NiSi (Pnma), interstitial C, under 1 bar each of CH4 and H2, if no compound forms by r2SCAN+rVV10 on rescaled r2SCAN geometries (remark: not checked against measurements) → log10 of the solubility in C atoms per host atom (100 °C) -48.9, log10 of the solubility in C atoms per host atom (400 °C) -24.8, log10 of the solubility in C atoms per host atom (800 °C) -13.3